Calculated properties

When monoclinic CuAlI2Br2 in C2, monoclinic is calculated with r²SCAN + SOC, the valence split off energy is 0.15 eV, the valence spin splitting is 4 meV, the valence spin splitting coefficient α is 0.12 eV Å, the conduction spin splitting is 0.00 meV and the conduction spin splitting coefficient α is 0.09 eV Å.
When orthorhombic Mg4PtGa3 in Pmm2, orthorhombic is calculated with DFT (r2SCAN), the plasma frequency is 5.72 eV, the rms Fermi velocity is 8.78 ×10⁵ m/s, the resistivity times mean free path is 14.3 ×10⁻¹⁶ Ω m², the lowest plasma frequency is 3.50 eV, the highest plasma frequency is 7.01 eV and the resistivity times mean free path along best axis is 10.9 ×10⁻¹⁶ Ω m².